Simulation summary

We ran DFT-HSE06 on the point defect Pt(i) in c-Si (charge +1, spin 1/2, about C2h symmetry, nucleus: Si with 4 Si at 2.36 to 2.37 Å, 5.96 Å from the atom with the most spin, mean of 4 alike) (remark: probably depends on the cell's size; the isotropic part lacks core polarization) and found that its ²⁹Si isotropic hf coupling (A_xx + A_yy + A_zz)/3 is -2.48 MHz and its ²⁹Si anisotropic HFCC A_aniso (A∥ = A_iso + 2A_aniso) is -2.11 MHz.